N12 run on tetragonal TaMo3Ru10Co2 (I4/mmm), P = 10 GPa finished: DOS within ~0.4 eV of EF = 0.978 states/eV per atom
vdW-DF2 run on hexagonal SrAgPb (P-62m) finished: E_f = -0.44 eV/atom